Computed values

1. GaIn2Sb3 [P21], neutral In vacancy (site 2 of 2), 24-atom simulation cell: r2SCAN average displacement of first-nearest-neighbor atoms away from the defect site -0.268 Å, largest displacement of a host atom 0.337 Å
2. S8SnTi2Zr [P2/m], neutral Sn-on-Ti antisite defect (site 2 of 2), 24-atom simulation cell: r²SCAN+D3(BJ) average displacement of first-nearest-neighbor atoms away from the defect site 0.095 Å, largest displacement of a host atom 0.095 Å